Calculated properties

the TiO2(112) [I41/amd]/As2Te3(001) heterojunction was studied in r2SCAN+rVV10 with HSE06 band edges, where its valence band offset (TiO2 relative to As2Te3) equals -3.32 eV and its conduction band offset (TiO2 relative to As2Te3) equals -0.395 eV.

R-3m RbNdSe2(10-14) on I-42d CuGaS2(101) was studied in r2SCAN+rVV10 with HSE06 band edges (remark: 4f levels left out), where its valence band offset (RbNdSe2 relative to CuGaS2) equals -0.345 eV and its conduction band offset (RbNdSe2 relative to CuGaS2) equals -0.0204 eV.

Within r2SCAN+rVV10 with HSE06 band edges, I4/m Ba2CaWO6(112) on F-43m BAs(110) is found to have a valence band offset (Ba2CaWO6 relative to BAs) of -3.79 eV and a conduction band offset (Ba2CaWO6 relative to BAs) of -1.30 eV.

Within r2SCAN+rVV10 with HSE06 band edges, the rhombohedral MoS2(0001)/BaBiO3(20-1) heterojunction is found to have a valence band offset (MoS2 relative to BaBiO3) of -0.629 eV and a conduction band offset (MoS2 relative to BaBiO3) of 0.194 eV.